Computed values

1. Mo at the (10-12)[1-210] symmetric tilt grain boundary in hcp Ru, substituting for Ru, 2.92 solute atoms per nm²: r²SCAN nearest-neighbor Mo-Ru distance (shortest) 2.58 Å, molybdenum solute charge by Bader partitioning 0.84 e, increase in normal expansion over the pure, solute-free grain boundary 0.02 Å